Computed values

[r2SCAN+D3(BJ)] demicheleite-(Br) (BiSBr): average electron effective mass = 0.43 m₀
[HSE06+D3(BJ)] GeTe in Pmma: DOS within ~0.2 eV of E_F = 0.137 states/eV per atom
[r2SCAN+D3(BJ)] Zr2TiPtSe8 in P2/m, pressure: 4 GPa: largest Zr–ligand distance in the first coordination shell = 2.664 Å, ΔV/V = -8.636 %
[DFT (LDA)] Sc3As2Se in C2/c: DOS within ~0.4 eV of E_F = 0.357 states/eV per atom
[PET-MAD-S 1.6 (machine-learned potential)] TaIrGe in P-43m: bulk modulus = 142 GPa
[HSE12s] Au2AgSn in P4/mmm: mean atomic volume = 19.3 Å³/atom
[mTASK] WMoO6 in R3m, (0001) in-plane biaxial strain of -1.5%, no out-of-plane cell relaxation: average electron effective mass = 0.75 m₀
[DFT-HSE06] Ba2PbS3 in P-3m1, at the lattice parameters of Ba2CaS3: computed E_g (direct) = 2.873 eV
[HSE06+BSE] Ca2CdO3 in C2/c: refractive index n at 589 nm with electron-hole interaction = 2.127
[PET-OMat-S (machine-learned potential)] SnCd2STe2 in P-3m1: c44 = 21.35 GPa, ν_H = 0.330, longitudinal acoustic velocity (polycrystalline average) = 3.401 km s⁻¹, aggregate shear-wave velocity V_S = 1.714 km s⁻¹, Debye temperature derived from elastic moduli = 190.2 K
[PET-MAD-S 1.6 (machine-learned potential)] KRb5Cu2Br4 in C2/m: mean atomic volume = 41.2 Å³/atom
[DFT-r2SCAN] Hf4CoP in P4/mcc, at the lattice parameters of Nb4CoP: DOS within ~0.4 eV of E_F = 0.776 states/eV per atom
[DFT (LDA)] PbCdSe2 in P63mc, -1.5% uniaxial strain along [11-20]: mean atomic volume = 28.7 Å³/atom
[PET-OMAD-S (machine-learned potential)] MgCdScN in R3m: bulk modulus = 68 GPa
[DFT-HSE06] beta-FeB: net magnetic moment μ = 1.45 μ_B/atom [experiment: saturation moment per atom 0.56 μB (FeB type, bulk magnetic measurements)]
[DFT-HSE06] PtIrNi in P3m1: DOS within ~0.2 eV of E_F = 0.473 states/eV per atom, spin polarisation in the vicinity of the Fermi level = -33.21 %, maximum local spin moment = 1.401 μB